{"compound": "baddeleyite (ZrO₂)", "system": "N interstitial, charge 0, spin 1/2, about C1 symmetry, nucleus: Zr with 7 O at 2.10 to 2.32 Å and 1 N at 2.20 Å, 2.2 Å from the atom with the most spin", "method": "r2SCAN on HSE06 geometries", "remark": "this charge is never the stable one; the isotropic part lacks core polarization; in a test radical the isotropic part was over 25% off the all-electron value", "Zr-91 spin-dipolar hyperfine constant A_dip (A∥ = A_iso + 2A_dip) [MHz]": -0.89}
{"compound": "HfZrO4", "space_group": "Pc", "system": "vacancy of O next to interstitial H, polar orthorhombic phase, Hf and Zr in alternate (001) planes, charge -2, spin 1/2, on the O site with 1 Hf and 2 Zr at a mean 2.11 Å, about C1 symmetry, nucleus: Zr with 1 H at 2.10 Å and 6 O at 2.10 to 2.75 Å, 3.17 Å from the atom with the most spin", "method": "r2SCAN on HSE06 geometries", "remark": "hardly checked against measurements for such a metal; the orbital term is left out, and may be large; the isotropic part lacks core polarization; in a test radical the isotropic part was over 25% off the all-electron value", "Zr-91 spin-dipolar hyperfine constant A_dip (A∥ = A_iso + 2A_dip) [MHz]": -8.64}